First-principles data

crystal  symmetry  system  functional  density of states within about 0.2 eV of the Fermi energy [states/eV per atom]
Ag₄CaP₂  Cmmm, no. 65  5 GPa  HSE06  0.181